Calculated properties

When Rh8Cu [I4/mmm] (at 12 GPa) is calculated with r²SCAN, the change in volume is -4.041 %.

When TlSe-type In0.5Ga0.5Se [No. 140] (P = 0.5 GPa) is calculated with r²SCAN, the change in volume is -1.664 %.

When trigonal HgCd2Mg3Se6 [No. 156] (P = 4 GPa) is calculated with HSE, the change in volume is -6.714 %.

When rhombohedral Ga2Y2Sc3N7 [No. 160] (P = 3 GPa) is calculated with r²SCAN, the change in volume is -1.446 %.

We ran r2SCAN+rVV10 on tetragonal MoLi2Te4 [No. 121] (P = 2 GPa) and found that its change in volume is -10.15 %.

When Mn2Ga5 [P4/mbm] (at 6 GPa) is calculated with GGA-PBEsol, the change in volume is -4.391 %.

When tetragonal Cu2SrSiS4 [No. 112] (P = 1.5 GPa) is calculated with HSE, the change in volume is -1.871 %.

When rhombohedral In2AgAu2Pt [No. 160] (P = 3 GPa) is calculated with r²SCAN, the change in volume is -2.846 %.

When Ga3In4As4Sb3 [R3m] (at 6 GPa) is calculated with r²SCAN, the change in volume is -8.429 %.

We ran HSE on YbFCl [P4/nmm] (at 3 GPa) and found that its change in volume is -4.662 %.

We ran r²SCAN on rhombohedral GaIn6P2Sb5 [No. 160] (P = 1.5 GPa) and found that its change in volume is -2.885 %.

When tetragonal SrNa4Te2F2 [No. 123] (P = 2 GPa) is calculated with r2SCAN+D3(BJ), the change in volume is -15.82 %.

When scheelite-type zirconium(IV) silicate (P = 16 GPa) is calculated with HSE, the change in volume is -5.494 %.

We ran r²SCAN on rhombohedral GaAgMgBa [No. 160] (P = 3 GPa) and found that its change in volume is -6.996 %.

When ilmenite nickel titanium trioxide (P = 8 GPa) is calculated with r²SCAN, the change in volume is -3.593 %.

We ran r²SCAN on T1-pentamolybdenum trisilicide (P = 2 GPa) and found that its change in volume is -0.768 %.

When rhombohedral SnIn2PbO6 [No. 148] (P = 3 GPa) is calculated with HSE, the change in volume is -2.982 %.

We ran r²SCAN on Fe2CoPd3Ni2 [R3m] (at 1.5 GPa) and found that its change in volume is -0.778 %.

When Ni2AuZn [P4/mmm] (at 5 GPa) is calculated with GGA-PBEsol, the change in volume is -2.497 %.

When tetragonal PdNiCo10Mn8 [No. 139] (P = 2.5 GPa) is calculated with GGA-PBEsol, the change in volume is -1.153 %.

When rhombohedral Ti2WSi2C5 [No. 160] (P = 2.5 GPa) is calculated with r²SCAN, the change in volume is -1.201 %.

When FeCoNi3 [R3m] (at 16 GPa) is calculated with r²SCAN, the change in volume is -6.394 %.

When hexagonal lithium aluminium oxide [No. 194] (P = 8 GPa) is calculated with HSE, the change in volume is -4.741 %.

We ran r²SCAN on trigonal NbSi2C3 [No. 156] (P = 6 GPa) and found that its change in volume is -2.694 %.

We ran GGA-PBEsol on tetragonal GaAlCu2Y [No. 107] (P = 10 GPa) and found that its change in volume is -7.976 %.

We ran HSE06+D3 on trigonal SnTi2HfS8 [No. 156] (P = 2 GPa) and found that its change in volume is -6.489 %.

When tetragonal Ag3Ti2 [No. 139] (P = 15 GPa) is calculated with r²SCAN, the change in volume is -9.512 %.

We ran HSE06+D3 on hcp argon (P = 4 GPa) and found that its change in volume is -35.81 %.

When hexagonal SnHgSeTe [No. 186] (P = 3 GPa) is calculated with r2SCAN+rVV10, the change in volume is -9.752 %.

We ran r²SCAN on tetragonal MoTa6 [No. 139] (P = 1.5 GPa) and found that its change in volume is -0.695 %.

We ran r²SCAN on tetragonal PdTa4 [No. 87] (P = 10 GPa) and found that its change in volume is -4.329 %.

We ran HSE06+D3 on trigonal ordered In0.875Ga0.125Te0.375Se0.625 [No. 156] (P = 1.5 GPa) and found that its change in volume is -6.217 %.